First-principles data

r²SCAN+rVV10 gives AgPb₂IBr₄ in C2/m, no. 12 a DOS effective mass md* of the conduction band of 1.1 m₀, an effective density of states in the conduction band at room temperature of 2.8e+19 cm⁻³, a CB1–CB2 separation of 0.10 eV, a hole eff. mass of 1.2 m₀, a mdh* of 2.0 m₀ and an effective DOS Nv (T = 300 K) of 7.3e+19 cm⁻³.